DFT results

Pb<sub>3</sub>Nb<sub>2</sub>ZrO<sub>9</sub> [P-3m1] | MACE-MPA-0 (machine-learned potential) | frequency of the lowest Γ-point optical mode (negative values denote imaginary frequencies) -76.38 1/cm
ordered SnCdSe<sub>1.5</sub>Te<sub>0.5</sub> [C2/m] | PET-MAD-S 1.6+D3(BJ) (machine-learned potential) | frequency of the lowest Γ-point optical mode (negative values denote imaginary frequencies) 29.66 1/cm
C3H5Br5NNb [Pna21], on the lattice of C3H5Cl5NNb | r²SCAN+D3(BJ) | frequency of the lowest Γ-point optical mode (negative values denote imaginary frequencies) 13.85 1/cm
Ti<sub>4</sub>NbN<sub>4</sub> [I4/m] | DFT (PBEsol) | frequency of the lowest Γ-point optical mode (negative values denote imaginary frequencies) 203.9 1/cm
C<sub>9</sub>H<sub>4</sub>ClN<sub>3</sub>S<sub>2</sub> [P2<sub>1</sub>/c] | rVV10 | frequency of the lowest Γ-point optical mode (negative values denote imaginary frequencies) 25.09 1/cm
trirutile-type lithium hexafluorotitanate, under an applied pressure of 6 GPa | DFT (PBEsol) | frequency of the lowest Γ-point optical mode (negative values denote imaginary frequencies) 31.69 1/cm | average ε<sub>∞</sub> 2.595 | polarization-averaged long-wavelength refractive index 1.611 | optical anisotropy Δn (n<sub>e</sub> − n<sub>o</sub>) 0.026
TaMoV2GeSi [Pm] | PET-OMat-S (machine-learned potential) | frequency of the lowest Γ-point optical mode (negative values denote imaginary frequencies) 89.37 1/cm
Ta<sub>2</sub>W<sub>5</sub> [R-3m] | EAM (force field) | frequency of the lowest Γ-point optical mode (negative values denote imaginary frequencies) 116.9 1/cm
CuInGe<sub>2</sub>O<sub>6</sub> [R3] | MACE-MPA-0 (machine-learned potential) | frequency of the lowest Γ-point optical mode (negative values denote imaginary frequencies) 86.70 1/cm
Nb8Pt [Fmmm] | GFN1-xTB (tight binding) | frequency of the lowest Γ-point optical mode (negative values denote imaginary frequencies) 41.16 1/cm
In8Al [I4/mmm] | PET-OMat-S (machine-learned potential) | frequency of the lowest Γ-point optical mode (negative values denote imaginary frequencies) 31.03 1/cm
Ag<sub>4</sub>InSn<sub>2</sub>Sb [I4/mmm] | PET-OMat-S (machine-learned potential) | frequency of the lowest Γ-point optical mode (negative values denote imaginary frequencies) -59.52 1/cm
Zr3Co2Cu [Cmmm] | SevenNet-l3i5 (machine-learned potential) | frequency of the lowest Γ-point optical mode (negative values denote imaginary frequencies) -51.37 1/cm
SrCaCuN [Cmcm] | SevenNet-l3i5 (machine-learned potential) | frequency of the lowest Γ-point optical mode (negative values denote imaginary frequencies) 60.39 1/cm
beta-InSe [P63/mmc], +2% biaxial strain in the (0001) plane | r²SCAN+D3(BJ) | frequency of the lowest Γ-point optical mode (negative values denote imaginary frequencies) 16.83 1/cm
MoMnNi<sub>2</sub> [I4/mmm] | DFT (PBEsol) | frequency of the lowest Γ-point optical mode (negative values denote imaginary frequencies) 189.9 1/cm
C<sub>2</sub>H<sub>3</sub>P [Cmc2<sub>1</sub>] | rVV10 | frequency of the lowest Γ-point optical mode (negative values denote imaginary frequencies) 70.36 1/cm
Ba<sub>5</sub>Mg [Cmmm] | DFT (PBEsol) | frequency of the lowest Γ-point optical mode (negative values denote imaginary frequencies) 16.29 1/cm
ordered Zr<sub>1.5</sub>Ti<sub>0.5</sub>InC [P3m1] | SevenNet-l3i5 (machine-learned potential) | frequency of the lowest Γ-point optical mode (negative values denote imaginary frequencies) 50.25 1/cm
C<sub>22</sub>H<sub>14</sub>N<sub>2</sub> [P2<sub>1</sub>/c], under an applied pressure of 3 GPa | r²SCAN+D3(BJ) | frequency of the lowest Γ-point optical mode (negative values denote imaginary frequencies) 54.62 1/cm
titanium(IV) sulfide, 2D slab, isotropic in-plane strain of +1% | r2SCAN meta-GGA | frequency of the lowest Γ-point optical mode (negative values denote imaginary frequencies) 131.1 1/cm
carbon dioxide [P4<sub>2</sub>/mnm], under an applied pressure of 2 GPa | HSE06+D3 | frequency of the lowest Γ-point optical mode (negative values denote imaginary frequencies) 114.8 1/cm
Ta<sub>6</sub>FeP<sub>2</sub> [P-62m] | HSE06 hybrid DFT | frequency of the lowest Γ-point optical mode (negative values denote imaginary frequencies) 56.51 1/cm
NiRhPdGa [F-43m] | PET-OMat-S (machine-learned potential) | frequency of the lowest Γ-point optical mode (negative values denote imaginary frequencies) 147.0 1/cm
Ag<sub>3</sub>In<sub>4</sub> [C2/m] | SevenNet-0 (machine-learned potential) | frequency of the lowest Γ-point optical mode (negative values denote imaginary frequencies) 42.29 1/cm
ordered Sn<sub>0.25</sub>Si<sub>0.75</sub>Te<sub>2</sub> [C2] | MACE-MPA-0 (machine-learned potential) | frequency of the lowest Γ-point optical mode (negative values denote imaginary frequencies) 32.57 1/cm
CdCrSi4O10 [P4/ncc] | HISS | frequency of the lowest Γ-point optical mode (negative values denote imaginary frequencies) 45.22 1/cm
CrMoN<sub>2</sub> [P-3m1] | PET-OMat-S (machine-learned potential) | frequency of the lowest Γ-point optical mode (negative values denote imaginary frequencies) -31.78 1/cm
TaW5Mo4 [P4/mmm] | PET-OMAD-S (machine-learned potential) | frequency of the lowest Γ-point optical mode (negative values denote imaginary frequencies) 52.04 1/cm
Ni<sub>5</sub>CuAl<sub>4</sub> [P4/mmm] | MACE-MPA-0 (machine-learned potential) | frequency of the lowest Γ-point optical mode (negative values denote imaginary frequencies) 89.31 1/cm
MgPd<sub>6</sub>In [P4/mmm] | DFT (PBEsol) | frequency of the lowest Γ-point optical mode (negative values denote imaginary frequencies) 91.83 1/cm
NaBiCl6 [R-3m] | PET-OMat-S (machine-learned potential) | frequency of the lowest Γ-point optical mode (negative values denote imaginary frequencies) -66.27 1/cm